Simulation summary

At the ωB97M-V//r2SCAN+rVV10 level, the reaction O-H* + AlH3(NMe3) → O-AlH2(NMe3)* + H2 (AlH3(NMe3) = trihydrido(trimethylamine)aluminium) at a full inhibitor layer of (dimethylamino)trimethylsilane (bound by SiMe3(NMe2) + H* → SiC3H9* + C2H7N; 0.7 per nm²) on methylated a-SiO2 representing SiOCH, with surface densities of 2.8 nm⁻² for Si-CH3 and 1.4 nm⁻² for OH (1.45 nm² cell) (remark: not checked against measurements; one patch of a glass that a learned potential made; the slab may have a lower form) shows a transition-state energy relative to the separated reactants of 0.96 eV, a transition-state energy relative to the adsorbed state of 1.55 eV, a ΔE‡ shift of the TS level by the inhibitor (inhibited − uninhibited, best site on each) of 1.15 eV, an energy of the adsorbed products relative to the separated reactants of -0.23 eV and a ΔE_rxn (separated reactants → separated products) of -0.30 eV.
According to rev-vdW-DF2//r2SCAN+rVV10, the reaction C4H9S* + H2 → Et2S + H* at a full inhibitor layer of diethyl sulfide (bound by Et2S → C4H9S* + ½ H2; 2.7 per nm²) on clean Cu(111) surface (1.48 nm² cell) (remark: r2SCAN+rVV10 missed its lab check on layers' densities and losses) has a transition-state energy relative to the separated reactants of 0.64 eV, a largest E_a from a path minimum of 0.69 eV and an energy of the adsorbed products relative to the separated reactants of -0.88 eV.
At the optB88-vdW//r2SCAN+rVV10 level, the reaction O-[C3H9Si]* + Y(MeCp)3 → O-Y(MeCp)2* + [C3H9Si]MeCp (Y(MeCp)3 = tris(methylcyclopentadienyl)yttrium) at a full inhibitor layer of (dimethylamino)trimethylsilane (bound by SiMe3(NMe2) + H* → SiC3H9* + C2H7N; 2.5 per nm²), less one molecule per cell, on a-HfO2 slab with 6.7 surface OH per nm² (1.19 nm² cell) (remark: not checked against measurements; a higher saddle may lie on the way; a spectator ligand has slipped on or left its metal; one patch of a glass that a learned potential made) shows a transition-state energy relative to the separated reactants of 2.12 eV and a transition-state energy relative to the adsorbed state of 3.48 eV.
At the rev-vdW-DF2//r2SCAN+rVV10 level, the reaction [C5H7O2]* + HfCp2Me2 → Me* + [C5H7O2]Hf(C5H5)2Me* (HfCp2Me2 = bis(cyclopentadienyl)dimethylhafnium) at a full inhibitor layer of acetylacetone (enol) (bound by Hacac → C5H7O2* + ½ H2; 2.5 per nm²) on clean Ru(0001) surface (1.57 nm² cell) (remark: not checked against measurements; other bonds change too) shows a transition-state energy relative to the separated reactants of 0.20 eV, a transition-state energy relative to the adsorbed state of 1.01 eV and an energy of the adsorbed products relative to the separated reactants of -1.34 eV.
At the rev-vdW-DF2//r2SCAN+rVV10 level, the reaction MoO2(acac)2 → C10H13MoO6* + H* (by C-H scission; MoO2(acac)2 = bis(acetylacetonato)dioxomolybdenum) at a full inhibitor layer of acetylacetone (enol) (bound by Hacac → C5H7O2* + ½ H2; 2.7 per nm²), less one molecule per cell, on clean W(110) surface (1.48 nm² cell) (remark: not checked against measurements) shows a transition-state energy relative to the separated reactants of -3.61 eV, a transition-state energy relative to the adsorbed state of 0.50 eV, a ΔE‡ shift of the TS level by the inhibitor (inhibited − uninhibited, best site on each) of 1.81 eV and an energy of the adsorbed products relative to the separated reactants of -4.15 eV.
According to r2SCAN+rVV10, the reaction Mo(cht)(CO)3 → Mo(cht)(CO)2* + CO* (Mo(cht)(CO)3 = tricarbonyl(cycloheptatriene)molybdenum) at a full inhibitor layer of pyridine (bound by pyridine → C5H4N* + ½ H2; 4.5 per nm²) on bare TiN(100) (1.78 nm² cell) (remark: not checked against measurements; from a constrained structure, not a true saddle) has a transition-state energy relative to the separated reactants of 6.03 eV and a ΔE‡ shift of the TS level by the inhibitor (inhibited − uninhibited, best site on each) of 7.08 eV.